DFT results

Within HSE06 hybrid DFT, ordered Ba0.75Sr0.25O [I4/mmm, no. 139] is found to have a computed direct gap E_g^dir of 3.51 eV, a ρ_calc of 5.80 g cm⁻³ and an energy above the convex hull of competing phases of 22 meV/atom.
Within HSE06 hybrid DFT, KNaGa2Bi2Sb6 [Pmn21] is found to have a computed direct gap E_g^dir of 0.70 eV.
Cd2InAsS2 [Imm2, no. 44] was studied in HSE06 hybrid DFT, where its computed direct gap E_g^dir equals 1.25 eV, its computed E_gap with SO coupling equals 1.23 eV, its ρ_calc equals 4.98 g cm⁻³ and its energy above the convex hull of competing phases equals 34 meV/atom.
Within r2SCAN meta-GGA, zinc blende BeO is found to have a computed direct gap E_g^dir of 8.49 eV. In experiments on BeO (wurtzite, P63mc), the band gap is 10.5 eV (approximate value).
Within HSE06 hybrid DFT, Na2SrS2 [P-3m1, no. 164] is found to have a computed direct gap E_g^dir of 3.95 eV, a ρ_calc of 2.66 g cm⁻³ and an energy above the convex hull of competing phases of 19 meV/atom.
GeV2O4 [Fd-3m, no. 227] was studied in r2SCAN+U, where its computed direct gap E_g^dir equals 1.25 eV and its computed E_gap with SO coupling equals 1.23 eV.
Within HSE06 hybrid DFT, MgBeC [R3m, no. 160] is found to have a computed direct gap E_g^dir of 1.46 eV.
AgP3 [I-42d] was studied in HSE06 hybrid DFT, where its computed direct gap E_g^dir equals 1.22 eV.
Within HSE06 hybrid DFT, AlSb7O19 [C2, no. 5] is found to have a computed direct gap E_g^dir of 2.61 eV.
TlSbTe2 [R-3m, no. 166] was studied in HSE06 hybrid DFT, where its computed direct gap E_g^dir equals 0.33 eV and its computed E_gap with SO coupling equals 0.00 eV.
Within HSE06 hybrid DFT, BaPtF4 [I4/mcm, no. 140] is found to have a computed direct gap E_g^dir of 4.24 eV and a computed E_gap with SO coupling of 4.06 eV.
BiAl2S4 [P4/nnc, no. 126] was studied in HSE06 hybrid DFT, where its computed direct gap E_g^dir equals 3.46 eV.
Bi2Nb3Te5 [I-43m, no. 217] was studied in HSE06 hybrid DFT, where its computed direct gap E_g^dir equals 1.04 eV.
LiAl2TaN4 [Pmn21, no. 31] was studied in HSE06 hybrid DFT, where its computed direct gap E_g^dir equals 4.86 eV and its computed E_gap with SO coupling equals 4.60 eV.
Within r2SCAN+rVV10, KCdCl3 [R-3, no. 148] is found to have a computed direct gap E_g^dir of 4.57 eV.
Al3SiCN3 [P3m1, no. 156] was studied in HSE06 hybrid DFT, where its computed direct gap E_g^dir equals 5.01 eV.
CsAgSe [P63/mmc] was studied in HSE06 hybrid DFT, where its computed direct gap E_g^dir equals 1.28 eV.
ZnTa2O6 [P-3, no. 147] was studied in HSE06 hybrid DFT, where its computed direct gap E_g^dir equals 5.22 eV, its computed E_gap with SO coupling equals 5.01 eV, its ρ_calc equals 8.26 g cm⁻³ and its energy above the convex hull of competing phases equals 88 meV/atom. Measurements on ZnTa2O6 (Pbcn) find a band gap of 4.36 eV.
AgCuB2S4 [I-4] was studied in HSE06 hybrid DFT, where its computed direct gap E_g^dir equals 3.05 eV and its ρ_calc equals 4.39 g cm⁻³.
Mg3BN3 [P63/mmc, no. 194] was studied in HSE06 hybrid DFT, where its computed direct gap E_g^dir equals 2.59 eV, its ρ_calc equals 2.41 g cm⁻³ and its energy above the convex hull of competing phases equals 38 meV/atom. In experiments on it, the density is 2.39 g/cm³ (hexagonal, Mg3BN3(I), low-pressure phase).
Al2TiO5 [C2/c, no. 15] was studied in HSE06 hybrid DFT, where its computed direct gap E_g^dir equals 4.49 eV, its ρ_calc equals 4.04 g cm⁻³ and its energy above the convex hull of competing phases equals 60 meV/atom. As measured, Al2TiO5 (phase not stated) has a density of 3.67 g/cm³ (298 K, orthorhombic).
Zn3SeS2 [Imm2] was studied in HSE06 hybrid DFT, where its computed direct gap E_g^dir equals 2.92 eV and its computed E_gap with SO coupling equals 2.87 eV.
Ga8WO12Se2 [Pm] was studied in HSE06+D3, where its computed direct gap E_g^dir equals 2.07 eV, its ρ_calc equals 6.78 g cm⁻³ and its energy above the convex hull of competing phases equals 40 meV/atom.
Within HSE06 hybrid DFT, NaCl-type GaN is found to have a computed direct gap E_g^dir of 4.22 eV, a computed E_gap with SO coupling of 1.94 eV, a ρ_calc of 7.46 g cm⁻³ and an energy above the convex hull of competing phases of 476 meV/atom. In experiments on GaN (P63mc), the density is 6.095 g/cm³. In experiments on GaN (hexagonal, P63mc), the band gap is 3.4 eV. In experiments on GaN (phase not stated), the band gap is 3.4 eV (direct, approximate).
Within r2SCANh, GaAl2Si4As3 [R3m] is found to have a computed direct gap E_g^dir of 1.72 eV, a ρ_calc of 3.54 g cm⁻³ and an energy above the convex hull of competing phases of 42 meV/atom.
KSrBiTeO6 [Pc] was studied in r2SCAN meta-GGA, where its computed direct gap E_g^dir equals 2.93 eV.
Al4SnTe4 [Pa-3, no. 205] was studied in HSEsol, where its computed direct gap E_g^dir equals 1.99 eV, its ρ_calc equals 4.66 g cm⁻³ and its energy above the convex hull of competing phases equals 15 meV/atom.
BiRh2AsTe2 [P21, no. 4] was studied in HSE06 hybrid DFT, where its computed direct gap E_g^dir equals 0.84 eV.
Ag2MgGeTe4 [Pc, no. 7] was studied in HSE06 hybrid DFT, where its computed direct gap E_g^dir equals 1.27 eV.
AuSbTe [C2/c, no. 15] was studied in HSE06 hybrid DFT, where its computed direct gap E_g^dir equals 0.71 eV.
Within PBE0, Cs2LiTaO4 [Pca21, no. 29] is found to have a computed direct gap E_g^dir of 6.57 eV, a ρ_calc of 5.44 g cm⁻³ and an energy above the convex hull of competing phases of 39 meV/atom.
Within HSE06 hybrid DFT, V3SbO10 [P1, no. 1] is found to have a computed direct gap E_g^dir of 3.47 eV.